Computed values

CdCuPdLa (space group R3m); PET-OMat-S (machine-learned potential) (remark: without LO-TO splitting); maximum zone-center phonon frequency (no LO-TO splitting): 162 cm-1
SnIn₂CaO₆ (space group R3̄); GGA-PBEsol (remark: without LO-TO splitting); maximum zone-center phonon frequency (no LO-TO splitting): 566 cm-1
C₂H₆Cd (space group P2₁/c); HSE06+D3(BJ) (remark: without LO-TO splitting); maximum zone-center phonon frequency (no LO-TO splitting): 3148 cm-1
Ni₂PdPtFe₂ (space group P4/mmm); GGA-PBEsol (remark: without LO-TO splitting); maximum zone-center phonon frequency (no LO-TO splitting): 275 cm-1
Hf₂PbSrO₆ (space group Imm2); MACE-MPA-0 (machine-learned potential) (remark: without LO-TO splitting); maximum zone-center phonon frequency (no LO-TO splitting): 754 cm-1
ordered Os₂Si₁.₅Ge₁.₅ (space group C222); PET-OMat-S+D3(BJ) (machine-learned potential) (remark: without LO-TO splitting); maximum zone-center phonon frequency (no LO-TO splitting): 503 cm-1
PbPt₂Sc (space group Cmcm); MACE-MPA-0 (machine-learned potential) (remark: without LO-TO splitting); maximum zone-center phonon frequency (no LO-TO splitting): 222 cm-1
BaCa2Cu2Si2 (space group R-3m); MACE-MPA-0 (machine-learned potential) (remark: without LO-TO splitting); maximum zone-center phonon frequency (no LO-TO splitting): 210 cm-1
C₆H₄F₄Br₂Bi₂ (space group P1̄); rVV10 (remark: without LO-TO splitting); maximum zone-center phonon frequency (no LO-TO splitting): 3011 cm-1
Sc5HfN6 (space group C2/m); PET-OMAD-S (machine-learned potential) (remark: without LO-TO splitting); maximum zone-center phonon frequency (no LO-TO splitting): 640 cm-1
Pb₂MgSeTe₂ (space group Immm); SevenNet-0 (machine-learned potential) (remark: without LO-TO splitting); maximum zone-center phonon frequency (no LO-TO splitting): 217 cm-1
W₆Zr₇O₃₀ (space group P3); MACE-MPA-0 (machine-learned potential) (remark: without LO-TO splitting); maximum zone-center phonon frequency (no LO-TO splitting): 884 cm-1
Au₂Ag₇ (space group I4/mmm); PET-OMat-S (machine-learned potential) (remark: without LO-TO splitting); maximum zone-center phonon frequency (no LO-TO splitting): 152 cm-1
In5AlAs4Sb2 (space group P3m1); GGA-PBEsol (remark: without LO-TO splitting); maximum zone-center phonon frequency (no LO-TO splitting): 337 cm-1
Y₂AsTe (space group R3̄m); PET-OMat-S (machine-learned potential) (remark: without LO-TO splitting); maximum zone-center phonon frequency (no LO-TO splitting): 203 cm-1
Ga2SeTe2 (space group Imm2); GGA-PBEsol (remark: without LO-TO splitting); maximum zone-center phonon frequency (no LO-TO splitting): 260 cm-1